DFT results

Task: estimate the HSEsol result for tetragonal Ca2H2BrI (space group P4mm) (remark: doubtful).
Answer: mh* (harmonic average over directions) 0.763 m₀

Q: What does AM05 give for tetragonal Zn3SnSe4 (space group I-42m)?
A: The mh* (harmonic average over directions) is 0.627 m₀.

Q: What does AM05 give for monoclinic strontium gallate (SrGa2O4) (space group P21/m) (remark: doubtful)?
A: The mh* (harmonic average over directions) is 1.528 m₀.

Q: What does LDA give for cubic LiLuPtSn (space group F-43m)?
A: The mh* (harmonic average over directions) is 0.257 m₀, the GH is 63.70 GPa, the Young's modulus E in the Hill approximation is 162.4 GPa, the elastic stiffness constant C11 is 170.8 GPa and the elastic stiffness constant C12 is 94.83 GPa.